Calculated properties

Task: estimate the ωB97M-V/C-PCM//B3LYP-D4 result for Si-Si bond cleavage in SiH₂(OH)-SiH₂OH (a cluster model of silicon) by OH⁻ in aqueous solution (microsolvated by 3 extra waters, 1 mol/L etchant, associative route) (remark: this method missed its lab check).
Answer: ΔG_PC relative to isolated reactants (T = 25 °C) -154.8 kJ mol⁻¹

Task: estimate the ωB97M-V/C-PCM//B3LYP-D4 result for the HCl-mediated splitting of the Sn–O bond in the Sn(OH)₃-OSi(OH)₃ cluster model of tin silicate in aqueous media (3 more waters included explicitly, 1 mol dm⁻³ etchant with its components already associated, metal first takes up the new ligand) (remark: this method missed its lab check; includes the metal's uptake of water; the metal may hold too few waters; forms with a further bridge, which can be much lower, were left out).
Answer: ΔG_PC relative to isolated reactants (T = 25 °C) -79.8 kJ mol⁻¹

Q: What does ωB97M-V/SMD//B3LYP-D4 give for Si–Si scission by HF₂⁻(aq) at Si(OH)F-Si in a Si(100) cluster model (edge site, H-terminated Si10 cage) (microsolvated by 3 extra waters, 1 mol/L etchant, associative route) (remark: this method missed its lab check)?
A: The ΔG_PC relative to isolated reactants (T = 25 °C) is -113.6 kJ mol⁻¹.

Q: What does ωB97M-V/C-PCM//B3LYP-D4 give for hydrolytic cleavage of the silicon–carbon bond of the SiCN model compound Si(NH₂)₃-CH₂SiH₃ by H2O in an aqueous medium (associative route in pure H₂O, 3 explicit waters in addition to the reactants) (remark: this method missed its lab check)?
A: The ΔG_PC relative to isolated reactants (T = 25 °C) is -79.9 kJ mol⁻¹.

Q: What does r2SCAN-D4/SMD//B3LYP-D4 give for hydrolysis of the Si-O bond in SiF₃-OB(OH)₂ (a borosilicate glass cluster model) by water in aqueous solution (associative route in pure H₂O, 3 explicit waters in addition to the reactants) (remark: this method missed its lab check)?
A: The ΔG_PC relative to isolated reactants (T = 25 °C) is -6.2 kJ mol⁻¹.

Task: estimate the r2SCAN-D4/SMD//B3LYP-D4 result for aqueous-phase acidic hydrolysis of the silicon–nitrogen bond by H₃O⁺ in silicon nitride modeled as the SiF₃-NH₂ cluster (microsolvated by 3 extra waters, 1 mol/L etchant, associative route) (remark: this method missed its lab check; probably too high, as the hydronium must stay beside the bond).
Answer: ΔG_PC relative to isolated reactants (T = 25 °C) -65.3 kJ mol⁻¹

Q: What does ωB97M-V/C-PCM//B3LYP-D4 give for HF attack on a Si(OSiH₃)(OH)F-OSiH₃ cluster representing SiO₂ with Si–O bond rupture in aqueous medium (microsolvated by 3 extra waters, 1 mol/L etchant, associative route) (remark: this method missed its lab check)?
A: The ΔG_PC relative to isolated reactants (T = 25 °C) is 23.3 kJ mol⁻¹.

Task: estimate the ωB97M-V/SMD//B3LYP-D4 result for F⁻-induced Ge–Si bond scission in the SiGe model cluster Ge(SiH₃)(OH)₂-SiH₃ in water (microsolvated by 3 extra waters, 1 mol/L etchant, associative route) (remark: this method missed its lab check).
Answer: ΔG_PC relative to isolated reactants (T = 25 °C) 1.7 kJ mol⁻¹

Task: estimate the LC-ωPBE-D3(BJ)/SMD//B3LYP-D4 result for Si-Sn bond breaking by OH⁻(aq) in SiGeSn modeled as a SiH₃-SnH₃ cluster (microsolvated by 3 extra waters, 1 mol/L etchant, associative route) (remark: this method missed its lab check; a structure keeps a stray imaginary mode).
Answer: ΔG_PC relative to isolated reactants (T = 25 °C) -53.0 kJ mol⁻¹

Q: What does ωB97M-V/SMD//B3LYP-D4 give for the aqueous cleavage of the Si-O bond of SiF3-OSO2OH (a cluster model of SiO2 in sulfuric acid) by water (associative route in pure H₂O, 3 explicit waters in addition to the reactants) (remark: this method missed its lab check)?
A: The ΔG_PC relative to isolated reactants (T = 25 °C) is -70.2 kJ mol⁻¹.

Task: estimate the ωB97M-V/SMD//B3LYP-D4 result for the scission by aqueous HF₂⁻ of the Sn–N bond in a Sn(OH)₃-NHSn(OH)₃ cluster modeling the oxidized surface of tin nitride (3 added explicit waters, c(etchant) = 1 mol/L, via initial addition of the new group to the metal) (remark: this method missed its lab check; includes the metal's uptake of water; the metal may hold too few waters; forms with a further bridge, which can be much lower, were left out).
Answer: ΔG_PC relative to isolated reactants (T = 25 °C) -132.6 kJ mol⁻¹

Q: What does ωB97M-V/SMD//B3LYP-D4 give for the aqueous cleavage of the Si-H bond of Si(GeH3)(OH)2-H (a cluster model of SiGe) by F⁻ (3 further explicit waters, etchant at 1 mol/L, associative path) (remark: this method missed its lab check)?
A: The ΔG_PC relative to isolated reactants (T = 25 °C) is -63.7 kJ mol⁻¹.

Q: What does LC-ωPBE-D3(BJ)/SMD//B3LYP-D4 give for the aqueous cleavage of the Zr-O bond of Zr(OH)3-OZr(OH)3 (a cluster model of ZrO2) by HF2⁻ with NH4⁺ (3 further explicit waters, etchant at 1 mol/L, its parts already together, a path on which the metal first binds the new group) (remark: this method missed its lab check; includes the metal's uptake of water; the metal may hold too few waters; forms with a further bridge, which can be much lower, were left out)?
A: The ΔG_PC relative to isolated reactants (T = 25 °C) is -99.9 kJ mol⁻¹.

Task: estimate the LC-ωPBE-D3(BJ)/SMD//B3LYP-D4 result for the Si–Si cleavage step in silicon wet etching by aqueous HO₂⁻ (cluster model Si(SiH₃)₂(OH)-SiH₃, no O–O cleavage) (microsolvated by 3 extra waters, 1 mol/L etchant, associative route) (remark: this method missed its lab check).
Answer: ΔG_PC relative to isolated reactants (T = 25 °C) -65.6 kJ mol⁻¹

Q: What does LC-ωPBE-D3(BJ)/SMD//B3LYP-D4 give for the aqueous cleavage of the Al-O bond of Al(OH)2(H2O)-OSi(OH)3 (a cluster model of a silicate of Al) by acetic acid (3 added explicit waters, c(etchant) = 1 mol/L, via initial addition of the new group to the metal) (remark: this method missed its lab check; includes the metal's uptake of water; the metal may hold too few waters; forms with a further bridge, which can be much lower, were left out)?
A: The ΔG_PC relative to isolated reactants (T = 25 °C) is 3.9 kJ mol⁻¹.

Task: estimate the ωB97M-V/SMD//B3LYP-D4 result for the aqueous cleavage of the Ge-Ge bond of Ge(GeH3)2(OH)-GeH3 (a cluster model of germanium) by OH⁻ (3 further explicit waters, etchant at 1 mol/L, associative path) (remark: this method missed its lab check).
Answer: ΔG_PC relative to isolated reactants (T = 25 °C) 17.6 kJ mol⁻¹

Q: What does LC-ωPBE-D3(BJ)/SMD//B3LYP-D4 give for the aqueous cleavage of the In-O bond of In(OH)2(H2O)-OGa(OH)2(H2O) (a cluster model of an oxide of In, Ga, Zn or Sn, such as IGZO or ITO) by H3PO4 (3 further explicit waters, etchant at 1 mol/L, a path on which the metal first binds the new group) (remark: this method missed its lab check; includes the metal's uptake of water; the metal may hold too few waters; forms with a further bridge, which can be much lower, were left out)?
A: The ΔG_PC relative to isolated reactants (T = 25 °C) is -54.9 kJ mol⁻¹.

Task: estimate the ωB97M-V/C-PCM//B3LYP-D4 result for the aqueous cleavage of the Si-N bond of SiF3-NHSiH3 (a cluster model of silicon nitride) by water (helped by F⁻) (3 further explicit waters, etchant at 1 mol/L, associative path) (remark: this method missed its lab check).
Answer: ΔG_PC relative to isolated reactants (T = 25 °C) -37.0 kJ mol⁻¹

Q: What does ωB97M-V/C-PCM//B3LYP-D4 give for the aqueous cleavage of the Si-N bond of SiH2(NH2)-NHSiH3 (a cluster model of hydrogen-rich nitride or polysilazane) by water (3 further explicit waters, in pure water, associative path) (remark: this method missed its lab check)?
A: The ΔG_PC relative to isolated reactants (T = 25 °C) is -30.0 kJ mol⁻¹.

Q: What does r2SCAN-D4/SMD//B3LYP-D4 give for Si(OSiH₃)(OH)F–OSiH₃ + H2O (aqueous Si–O cleavage assisted by H₃PO₄, SiO₂ cluster model) (microsolvated by 3 extra waters, 1 mol/L etchant, associative route) (remark: this method missed its lab check)?
A: The ΔG_PC relative to isolated reactants (T = 25 °C) is 20.9 kJ mol⁻¹.

Task: estimate the r2SCAN-D4/SMD//B3LYP-D4 result for the aqueous cleavage of the Ge-Ge bond of Ge(GeH3)(OH)2-GeH3 (a cluster model of germanium) by HF with HCl (3 further explicit waters, etchant at 1 mol/L, its parts already together, associative path) (remark: this method missed its lab check).
Answer: ΔG_PC relative to isolated reactants (T = 25 °C) -8.8 kJ mol⁻¹

Q: What does PBE0-D3(BJ)/SMD//B3LYP-D4 give for the cleavage of the Si–Si bond in the Si cluster model Si(SiH₃)(OH)₂-SiH₃ by NH₃ in water (microsolvated by 3 extra waters, 1 mol/L etchant, associative route) (remark: this method missed its lab check)?
A: The ΔG_PC relative to isolated reactants (T = 25 °C) is -38.9 kJ mol⁻¹.

Q: What does ωB97M-V/SMD//B3LYP-D4 give for the aqueous cleavage of the B-N bond of B(OH)2-NHB(NH2)2 (a cluster model of boron nitride) by OH⁻ (microsolvated by 3 extra waters, 1 mol/L etchant, associative route) (remark: this method missed its lab check)?
A: The ΔG_PC relative to isolated reactants (T = 25 °C) is -21.0 kJ mol⁻¹.

Q: What does r2SCAN-D4/SMD//B3LYP-D4 give for HF-induced splitting of ZrF₃-OZr(OH)₃ (ZrO₂ model cluster) at its Zr–O bond with H₃O⁺ as co-reactant under aqueous conditions (3 more waters included explicitly, 1 mol dm⁻³ etchant with its components already associated, metal first takes up the new ligand) (remark: this method missed its lab check; includes the metal's uptake of water; the metal may hold too few waters; forms with a further bridge, which can be much lower, were left out)?
A: The ΔG_PC relative to isolated reactants (T = 25 °C) is -153.5 kJ mol⁻¹.